Simulation summary

With r2SCAN, we obtain for Sc4Rh2Ga intermetallic [R-3m] a CIE L* of 72, a colour parameter a* of 7, a colour coordinate b* of 4 and a chroma in the CIE L*a*b* colour space of 8. Calculations on PuSn3 [Pm-3m] with r2SCAN yield a CIE L* of 87, a colour parameter a* of -1, a colour coordinate b* of 5 and a chroma in the CIE L*a*b* colour space of 5. Calculations on CaLaAu2Zn2 intermetallic [P-3m1] with r2SCAN yield a CIE L* of 80, a colour parameter a* of 4, a colour coordinate b* of 1 and a chroma in the CIE L*a*b* colour space of 4. With r2SCAN, we obtain for Mg4AgZn2 intermetallic [R-3m] a CIE L* of 89, a colour parameter a* of -3, a colour coordinate b* of -1 and a chroma in the CIE L*a*b* colour space of 3. Calculations on MgPdAl3 [Pnma] with r2SCAN yield a CIE L* of 86, a colour parameter a* of 1, a colour coordinate b* of 0.00 and a chroma in the CIE L*a*b* colour space of 1. With r2SCAN, we obtain for Cu3Zn2Al8 [Cmmm] a CIE L* of 86, a colour parameter a* of -3, a colour coordinate b* of -2 and a chroma in the CIE L*a*b* colour space of 4. Calculations on LaCu2Al10 intermetallic [Fmmm] with r2SCAN yield a CIE L* of 90, a colour parameter a* of 0.00, a colour coordinate b* of 1 and a chroma in the CIE L*a*b* colour space of 1. With r2SCAN, we obtain for Ru2Rh5Pt2 [P-1] a CIE L* of 92, a colour parameter a* of 0.00, a colour coordinate b* of 2 and a chroma in the CIE L*a*b* colour space of 2. With r2SCAN, we obtain for YPd6Zn6 [Immm] a CIE L* of 80, a colour parameter a* of 4, a colour coordinate b* of 3 and a chroma in the CIE L*a*b* colour space of 5. With r2SCAN, we obtain for Ca2Au4Zn3In [P-4m2] a CIE L* of 90, a colour parameter a* of 0.00, a colour coordinate b* of 5 and a chroma in the CIE L*a*b* colour space of 5. Calculations on Y6Zn5Ga intermetallic [Cmmm] with r2SCAN yield a CIE L* of 77, a colour parameter a* of 0.00, a colour coordinate b* of -1 and a chroma in the CIE L*a*b* colour space of 1. With r2SCAN, we obtain for Zr3NbBi intermetallic [C2/m] a CIE L* of 79, a colour parameter a* of 1, a colour coordinate b* of 1 and a chroma in the CIE L*a*b* colour space of 1. With r2SCAN, we obtain for Sr2MgAu3Al4 [P-4m2] a CIE L* of 82, a colour parameter a* of -1, a colour coordinate b* of 9 and a chroma in the CIE L*a*b* colour space of 9. With r2SCAN, we obtain for Sr2ZnIn3 [Cm] a CIE L* of 82, a colour parameter a* of -1, a colour coordinate b* of 1 and a chroma in the CIE L*a*b* colour space of 1. With r2SCAN, we obtain for KIr4O8 (potassium iridium oxide) [I4/m] a CIE L* of 46, a colour parameter a* of 12, a colour coordinate b* of -1 and a chroma in the CIE L*a*b* colour space of 12. Calculations on HfRuIrGa [F-43m] with r2SCAN yield a CIE L* of 77, a colour parameter a* of -2, a colour coordinate b* of 11 and a chroma in the CIE L*a*b* colour space of 11.